| Formula | System | Theory | Remark | HOMO level of the slab's upper half relative to vacuum [eV] | Lowest unoccupied state in the upper half of the slab, referenced to the vacuum level [eV] |
|---|---|---|---|---|---|
| geminally hydroxylated α-quartz SiO$_{2}$(0001) (9.7 silanols per nm²) after 9.7 OH per nm² have been replaced with Cl | 1.44 nm² cell | r²SCAN+rVV10 | a rebuilt layer, which a real surface needn't reach | -8.35 | -1.58 |
| Si$_{0.5}$Ge$_{0.5}$(100)-2×1 with one H per dimer atom, post-adsorption of 3.3 HF/nm² | 1.23 nm² cell | HSE06//r²SCAN+rVV10 | a rebuilt layer, which a real surface needn't reach; one random arrangement of the alloy; r2SCAN+rVV10 missed its lab check on level shifts | -5.81 | -3.79 |
| HF-loaded (8.1 per nm²) GaN(10$\bar{1}$0) with one F bound to each top Ga and one H bound to each top N | 0.99 nm² cell | r²SCAN+rVV10 | a rebuilt layer, which a real surface needn't reach | -8.55 | -5.54 |
| non-passivated silicon(111)-(2×2) bearing adatoms and rest atoms | 1.53 nm² cell | HSE06//r²SCAN+rVV10 | - | -5.21 | -4.15 |